{"formula": "Sc₃₁TiAg₃₂", "sg": "Im-3m, #229", "xc": "r2SCAN", "remark": "the magnetic order is undecided", "maximum on-site magnetic moment [Bohr magnetons]": 1.53, "saturation magnetization [T]": 0.02, "modulus of the electron spin polarization P(E_F) [%]": 2, "energy by which FM order is favored over the best competing order [meV per magnetic atom]": -1}
{"formula": "TiRh2Be", "sg": "Fm-3m", "case": "(211) surface", "xc": "r2SCAN", "surface formation energy [J/m²]": 2.8}
{"formula": "ScIr₇", "sg": "Fm-3m, #225", "xc": "r2SCAN", "net magnetization [Bohr magnetons per atom]": 0.0}
{"formula": "Sc₆ZnTe₂ (10-10)", "sg": "P-62m, #189", "case": "slab: large", "xc": "BEEF-vdW, on RPBE's structures", "H adsorption energy (BEEF-vdW) [eV]": -1.16, "S adsorption energy (BEEF-vdW) [eV]": -3.86, "ΔE_H* − ΔE_S* from BEEF-vdW [eV]": 2.70}
{"formula": "Sc₂FeIr₅B₂ (311)", "sg": "P4/mbm, #127", "xc": "r2SCAN", "surface formation energy [J/m²]": 2.4}
{"formula": "AgSbBr₄", "sg": "C2/c, #15", "xc": "QSGW", "QSGW direct band gap [eV]": 4.06}
{"formula": "Mn₂Al₂Ge", "sg": "C2/m, #12", "xc": "r2SCAN", "calculated band gap E_g [eV]": 0.0}
{"formula": "La₂O₂(O₂)", "sg": "C2/m, #12", "case": "(201) surface", "xc": "r2SCAN+rVV10", "surface formation energy [J/m²]": 1.0}